Simulation summary

## CuInP2Se6 (monolayer, CuInP2S6-type), at +4% biaxial strain, uniform polarization reversal at fixed lattice
HSE06 on r²SCAN+rVV10 geometries results
remark: not checked against measurements; not at this method's own saddle
energy barrier for polarization switching: 137.79 meV per 10-atom cell